DFT results

At the ωB97M-V//r2SCAN+rVV10 level, AlCl3/chlorinated rutile-TiO2(110) (Cl_t 2.6 nm⁻², Cl_br 2.6 nm⁻²) (not dissociated, surface concentration 0.87E14 cm-2) (remark: not checked against measurements; depends on the slab's thickness; counts from the monomer, though the vapour can be largely dimers) shows an adsorption energy E_ads (negative = exothermic) of -1.78 eV.
According to rev-vdW-DF2, C in place of one Al atom in the top plane of the Al-terminated γ-TiAl(110) surface (indices of the four-atom cell, C relaxes off the site) has a h_C above the clean-surface top atomic plane of -0.87 angstrom, an off-site displacement of C of 0.87 angstrom, a r(C–nearest Al) of 2.06 angstrom, a r(C–nearest Ti) of 2.20 angstrom, a C Bader charge of -1.91 e and a maximum host-atom displacement Δr_max of 0.32 angstrom.
At the PBE0-D3(BJ) level, gaseous [TiI4]2 shows an electric dipole moment of 0.00 D, an orbital energy of the HOMO of -7.63 eV, a calculated HOMO–LUMO gap of 3.99 eV, a zero point energy of 18.2 kJ mol⁻¹, a S°_298 of 655 J/(mol K) and a harmonic vibrational frequency of the most intense IR band of 336 cm^-1.
According to RPBE + transition-state theory with a kT/h prefactor, a gallium dangling bond back-bonded to three nitrogen atoms near the interface of SiO2 on polar GaN faces (0.7 Å into the GaN from interface 1, the Ga face, (0001), of GaN against SiO2, total charge 0, reaction: among the atoms of Ga• + HF, a step that breaks Ga-O, Ga-F, Ga-O and O-H and forms Ga-F and H-H) (remark: one path at one site in one model; a more direct path may be much lower; may include a change elsewhere in the stack; more than one step, with one saddle converged; not checked against measurements) has a log10 of the reverse-reaction rate per second with zero-point vibrational energy correction, 125 °C of 3.6 and a log10 of the reverse-reaction rate per second with zero-point vibrational energy correction, 400 °C of 7.6.
At the r2SCAN-D4/SMD//B3LYP-D4 level, the reaction GeH(GeH3)(OH)-GeH3 + H2O (Ge-Ge cleavage, aqueous, Ge cluster model) (+3 explicit H2O, pure H2O, direct, no adduct) (remark: this method missed its lab check; the change with temperature is unreliable; ωB97M-V's barriers for Ge and SiGe are far above those from measured etch rates) shows a log10 of the per-bond transition state theory rate in s⁻¹ at 80 °C in pure H2O of -8.6 and a log10 of the per-bond transition state theory rate in s⁻¹ at 160 °C in pure H2O of -6.0.
According to RPBE on rescaled rev-vdW-DF2 geometries, an interstitial oxygen impurity just beneath the (110) face of rhodium (1.6 O/nm², most stable site at depth ≤ 2.15 Å) (remark: the same calculation in rev-vdW-DF2 missed its lab check on pure metals) has an absorption energy (O referenced to gas-phase H2O − H2, negative = exothermic) of 3.61 eV and an energy with respect to surface-adsorbed O of 3.18 eV.
According to r2SCAN molecular dynamics, one impact of a neutral 5 eV Ar atom on (0001) surface of graphite (impact at 60° to the surface normal on a slab at 0 K, incoming line at perpendicular distances of 1.80 and 0.95 Å from two uppermost C atoms, depth positive below the highest host atom and negative above) (remark: the total energy wasn't well conserved; one trajectory, not a mean) has a substrate kinetic energy Ek at 207.9 fs of 0.90 eV.
At the LAK on r2SCAN geometries level, a Ga atom (neighbours O at 1.83, 1.86, 1.86 and 1.89 Å; nearest metal Ga at 2.82 Å; 2.0 Å from the defect) at an O vacancy (charge +1; the missing O was bonded to 1 In and 2 Ga; nearest metals Ga at 1.8 Å, Ga at 2.0 Å, In at 3.1 Å, Ga at 3.2 Å and Zn at 3.3 Å) in amorphous oxide with a metal composition of In:Ga:Zn = 1:4:1 (remark: not checked against measurements; a learned potential made the glass; the isotropic part lacks core polarization; this form is never the stable one in HSE06) shows an isotropic ⁶⁹Ga hyperfine interaction A_iso of 78.0 MHz, a principal hyperfine parameter Aii(⁶⁹Ga), smallest by absolute value of 65.0 MHz, an intermediate-magnitude ⁶⁹Ga A-tensor principal component of 68.0 MHz and a principal ⁶⁹Ga hyperfine coupling constant of largest magnitude of 101 MHz.
At the r2SCAN + one-dimensional multiphonon theory with HSE06 coupling level, a F_C-v_Si pair in 4H-SiC (space group P6_3mc) (on the hexagonal site of Si and the quasi-cubic site of C, magnetic moment 2 μB at charge +1 and 1 μB at charge 0, metastable configuration at charge 0) (remark: the carrier changes its orbital on the way; other routes probably dominate; such values missed their lab check badly, and real capture can be far faster) shows a direct non-radiative multiphonon capture cross-section for holes at 300 K, defect initially in charge state 0 of 3.9e-21 cm².
At the r2SCAN-D4//ωB97X-D3(BJ) level, the gas-phase dissociation PtMe2 → PtMe + CH3 (remark: not checked against measurements; includes a large, rough spin-orbit shift) shows a BDE(0 K) of 2.81 eV.
At the DFT (PBEsol) level, a 2-atom Pt cluster on bare β-Mo2N(001) (lowest flat-lying form) (remark: the flat form may be barely stable, or a saddle) shows a minimum Pt–Pt distance within the cluster of 2.46 angstrom, a d_min to surface Mo of 2.55 angstrom, a net atomic charge summed over the cluster, Bader method of -0.80 e, a sum of the Hirshfeld spin moments of the cluster atoms of 0.0 μB and an E_adh (vs. isolated cluster at its as-adsorbed geometry, positive if bound) of 7.32 eV.
At the harmonic transition-state theory on optB88-vdW//rev-vdW-DF2 level, HCHO* dissociation into HCO* + H* on ScSi(010) (Sc/Si termination, c < a < b setting) (remark: the same calculation in rev-vdW-DF2 missed its lab check on barriers) shows a log10 of the rate constant of the forward reaction in s⁻¹ at 200 °C of 4.7, a log10 of the rate constant of the forward reaction in s⁻¹ at 300 °C of 6.2, a log10 of the rate constant of the forward reaction in s⁻¹ at 400 °C of 7.3 and a common logarithm of the reaction probability per molecule striking the surface from the gas at 300 °C of 0.0.
According to rev-vdW-DF2, the reaction CO* → C* + O* on Ir(111) precovered with 3.9 C per nm² (1.03 nm² cell) (remark: not checked against measurements; the search may have missed a lower arrangement of the layer) has an energy change of the surface reaction, each species adsorbed on its own of 2.35 eV.
At the ωB97X-D3(BJ) level, gaseous Fe(allyl) (name: (allyl)iron) (remark: a ground state's spin is unsure) shows a net atomic charge of iron in the Hirshfeld scheme of 0.16 e, a q_Hirshfeld(allyl) of -0.16 e, a Hirshfeld spin population ρ_spin(Fe) of 4.60 and a Hirshfeld spin population on the allyl ligand of 0.40.
At the ωB97M-V//PBE0-D3(BJ) level, the gas-phase reaction MoO2(acac)2 → MoO(acac)2 + O (acac: acetylacetonato) (remark: not checked against measurements; unsure, as CCSD(T) disagrees; a ground state's spin is unsure) shows a DH_298 (bond dissociation enthalpy) of 485.6 kJ mol⁻¹, a Gibbs free energy of reaction at 298 K and 1 bar of 443 kJ mol⁻¹, a Gibbs free energy of reaction at 500 K and 1 bar of 415 kJ mol⁻¹ and a Gibbs free energy of reaction at 700 K and 1 bar of 386 kJ mol⁻¹.
At the hybrid DFT (HSE06) level, interstitial O near the a-HfO2/a-InGaZn4O7 interface (on the a-HfO2 side, 1.2 Å from interface 1, bonds: 2 O at charge +2, 2 Hf and 1 Zn at charge -2) (remark: one site in one model; a metastable level; the glass itself may hold the carrier; its depth differs with its charge; this method missed its lab check; includes rebonding) shows a mass-weighted distortion ΔQ (+2/+1) of 18.8 amu^½ Å.
At the HSE06 on r2SCAN geometries level, an extra La atom in amorphous Ga2O3 (charge +1, Fermi level at mid-gap, mean over cells' lowest sites) (remark: not checked against measurements; a learned potential made the glass) shows an insertion energy relative to an isolated La atom of -9.42 eV.
At the r2SCAN+rVV10 level, a C atom (bonded to H and 2 C, and to 3 Mo of the surface) of intact adsorbed HfCp2Me2 on adsorbate-free Mo(110) (adsorbed at a surface density of 0.89 × 10¹⁴ per cm²) (remark: partly dissociated, with a bond stretched by over 18%; at best metastable, as a reacted form is lower) shows an interatomic distance between bonded C and H atoms of 1.15 angstrom, a shortest C–C bond length of 1.48 angstrom, a longest C–C bond length of 1.49 angstrom, a min. C-Mo bond length (to surface) of 2.40 angstrom, a max. C-Mo bond length (adsorbate-substrate) of 2.47 angstrom and a perpendicular height above the outermost heavy atom of the adsorbate-free substrate of 1.9 angstrom.
According to rev-vdW-DF2//r2SCAN+rVV10, an inhibitor layer of aniline (bound by aniline + Cl* → C6H6N* + HCl) on Cl-terminated α-cristobalite SiO2(101) (4.9 Cl/nm²) (1.63 nm² surface unit cell) (remark: r2SCAN+rVV10 missed its lab check on layers' densities and losses; this layer may not form) has a saturation density of molecules, until sites are exhausted or further molecules bind over 0.5 eV more weakly than the first of 4.9 molecules per nm².
At the detailed balance with unit sticking on r2SCAN+rVV10//rev-vdW-DF2 level, surface-bound SiCl3F on silicon-terminated tetragonal WSi2(112) (remark: the same calculation in rev-vdW-DF2 missed its lab check on binding energies) shows a log10 of the rate constant for desorption in s⁻¹ at 200 °C of 12.3, a log10 of the rate constant for desorption in s⁻¹ at 300 °C of 12.9 and a log10 of the rate constant for desorption in s⁻¹ at 400 °C of 13.2.
According to LAK on r2SCAN geometries, a Ga atom (bonded to 4 O; 3.80 Å from the defect) at interstitial H (charge -1; as a hydroxyl; nearest metals Ga at 2.6 Å, Zn at 2.6 Å, Zn at 2.8 Å, In at 2.9 Å and In at 3.1 Å) in glassy InGaZnO4 (remark: such values missed their lab check; a learned potential made the glass; metals trap two of the electrons, and in HSE06 such forms are almost never as stable as charge +1) has a ⁷¹Ga quadrupole coupling C_Q (eQV_zz/h) of -17.1 MHz.
At the DFT (r2SCAN) level, an O atom (bonded to 3 In and 1 Zn; 3.83 Å from the defect) at an O vacancy (charge +2; the missing O was bonded to 2 In and 1 Ga; nearest metals In at 2.3 Å, In at 2.4 Å, Ga at 2.6 Å, Zn at 3.4 Å and Ga at 3.5 Å) in amorphous oxide with a metal composition of In:Ga:Zn = 3:1:2 (remark: not checked against measurements; a learned potential made the glass; without the cell's charged background, about 0.2 eV higher per unit of positive charge; with the core hole its sign may differ) shows an initial-state chemical shift of the O 1s binding energy from its mean in the defect-free film of 0.43 eV and a ΔEB(O 1s, initial state) with respect to the same site in the defect-free cell of 0.06 eV.
At the RPA@PBEsol//r2SCAN+rVV10 level, SiMe3Cl adsorbed on Si0.5Ge0.5(100)-(2×1), with one H on each dimer atom (not dissociated, surface concentration 0.82E14 cm-2) (remark: not checked against measurements; one random arrangement of the alloy) shows an adsorption energy E_ads (negative = exothermic) of -0.26 eV.
According to DD-r2SCAN, a H_i-H_i pair in AlN (aluminum nitride) (most favourable atomic arrangement for each defect charge) (remark: not checked against measurements) has a relaxation volume in charge state 0 of 4.6 Å³, a strain derivative of the formation energy in charge state 0 under tensile biaxial strain in the (001) plane of -84 meV/% and a dE_f/dε (uniaxial stress ∥ [100], tensile ε > 0, q = 0) of -30 meV/%.